1. cesium hydrogen sulfide(101) slab (I4/m), film thickness 6.0 Å: GGA-PBEsol electron affinity (EA) 1.17 eV
2. AlIrMo, (001)-oriented film, ~11 Å thick ({10-10} of the parent hexagonal lattice), outermost Al replaced by Cu: HSE electronic density of states near the Fermi level (within about 0.2 eV) 0.588 states/eV per atom
3. Tl2LiMnH6 (P-3m1): HSE theoretical energy band gap 1.49 eV
4. lanthanum lutetium oxide (C2/m): MACE-MPA-0 (machine-learned potential) V/N 14.8 Å3/atom
5. zircon-type praseodymium chromate(V), (100) surface plane, film thickness 10.8 Å: GGA-PBEsol surface formation energy 0.46 J/m^2
6. Cu$_{4}$Ni$_{3}$ (I4/mmm), neutral Ni-on-Cu antisite defect (Ni$_{\mathrm{Cu}}$) (site 1 of 2), 35-atom simulation cell: r²SCAN average nearest-neighbor outward relaxation at the defect site -0.012 angstrom, largest displacement magnitude among host-lattice atoms 0.016 angstrom
7. Al$_{3}$Pt$_{4}$SiSr$_{2}$ (C222): GGA-PBEsol lattice constant a 6.187 angstrom, b 6.200 angstrom, lattice parameter c 9.924 angstrom
8. AlC$_{3}$Ti$_{4}$ (P6$_{3}$/mmc), substitutional Hf impurity at the Ti site (Hf$_{\mathrm{Ti}}$) (3-fold site), 12.5% Hf doping: DFT-LDA electronic density of states near the Fermi level (within about 0.4 eV) 0.288 states/eV per atom